[GGA-PBEsol] W (Im-3m), S on W's site at the ⟨100⟩ edge dislocation, Burgers vector ⟨100⟩, line along ⟨011⟩, glide plane (011), one defect per 8.9 Å of line: distance from S to its nearest atom (in the bulk) = 2.49 Å, Löwdin charge of S (in the bulk) = 0.04 e